the gas-phase reaction Cr(tfac)3 → Cr(tfac)2 + tfac, tfac: trifluoroacetylacetonato | PBE0-D3(BJ) | d(Cr-O) to the leaving ligand in the reactant: 1.970 Å | total Wiberg-Mayer bond order to the dissociating ligand: 0.79 | q_Bader(LG), reactant (LG = leaving group): -0.66 e | electronic bond dissociation energy without fragment relaxation: 482 kJ/mol
gas-phase reaction CrO3 → CrO2 + O | PBE0-D3(BJ) | d(Cr-O) to the leaving ligand in the reactant: 1.563 Å | total Wiberg-Mayer bond order to the dissociating ligand: 1.75 | relaxed force constant (1/compliance constant) of the scissile bond: 832 N/m | q_Bader(LG), reactant (LG = leaving group): -0.71 e | electronic bond dissociation energy without fragment relaxation: 406 kJ/mol